Simulation summary

At the DFT-PBEsol level, MnCaN2 (space group #194) (spins alternating (0001) planes) shows a calculated E_gap of 0.25 eV.